Simulation summary

With DD-PBE0 on HSE06 geometries, we obtain for the arsenic–boron complex ($\mathrm{As_{Si}}$–$\mathrm{B_{C}}$) in 4H-SiC [P6$_{3}$mc] (4H polytype, charge +1, spin 1/2, on the quasi-cubic site of C and the quasi-cubic site of Si, about C1 symmetry, nucleus: C with 4 Si at 1.89 to 1.91 Å, 3.07 Å from the atom with the most spin, mean of 2 alike) (remark: probably depends on the cell's size) an isotropic ¹³C hyperfine coupling a of 11.4 MHz, an axial ¹³C hyperfine coupling b (A∥ = a + 2b) of 10.5 MHz and a net spin on the atom (in its Voronoi cell) of 0.095 electrons.